First-principles data

When the Fe-Sn compound Fe5Sn in Cmmm, orthorhombic is calculated with LDA, the net magnetic moment μ is 1.86 μ_B/atom.

We ran r2SCAN on strontium titanium tin oxide (Sr2TiSnO6) in I4/m, tetragonal and found that its unit-cell parameter a is 5.598 Å, its lattice constant c is 8.026 Å, its density is 5.781 g cm⁻³ and its average nearest-neighbour interatomic distance is 2.099 Å.

When the Ag-Ni-Sn compound Ag2Ni3Sn2 in R-3m, rhombohedral is calculated with PBEsol, the bulk modulus is 131 GPa.

When calcium tin sulfide (CaSnS2) in P4/mmm, tetragonal is calculated with PBEsol, the mean atomic volume is 23.1 Å³/atom.

When the Ta-Nb-Ir compound Ta2NbIr in P4_2/mmc, tetragonal is calculated with r²SCAN+SOC, the mean atomic volume is 17.0 Å³/atom.

When beryllium cadmium zinc sulfide (Be4CdZn3S8) in P3m1, trigonal is calculated with r2SCAN, the E_f is -1.01 eV atom⁻¹.

We ran PET-OMat-S (machine-learned potential) on the Mg-Sc-Ag-Ni compound MgScAgNi in F-43m, cubic (on the lattice of MgScPdNi) (remark: without LO-TO splitting) and found that its highest Γ-point phonon frequency is 282 cm^-1.

We ran r²SCAN+D3(BJ) on Al2Ga3N3O3 in Pmm2, orthorhombic and found that its mean atomic volume is 11.8 Å³/atom.